Computed values

(010)-oriented SnHgS₂ surface in P1̄, no. 2, film 10.4 angstroms in thickness; HSEsol; density of states within about 0.2 eV of the Fermi level 0.317 states/eV per atom
Nb₃MnSe₆ in P6₃22, no. 182, antimony-for-niobium substitution (Sb_Nb) (site 2 of 2), 1-in-12 replacement; DFT-HSE06 (remark: doubtful: it includes the strain energy of another functional's geometry); substitution energy 4.8 eV
Y₃ScIr₄ in P4/mmm, no. 123, neutral interstitial oxygen (Oᵢ), 32 atoms per supercell, pure elements as reference; DFT-r2SCAN; formation energy -3.2 eV
In4Al2P3Sb3 in R3; DFT-r2SCAN; volume 28 Å³ per atom